{"compound": "zinc-blende ZnSe", "space_group": "F-43m", "system": "vacancy of Se next to interstitial H, charge -1, C2v symmetry", "method": "r2SCAN meta-GGA", "remark": "the cell may be too small", "average H–Zn bond length (2 bonds of the defect H, 64-site supercell, single k-point) [Å]": 1.722, "net spin magnetic moment [μ_B]": 0}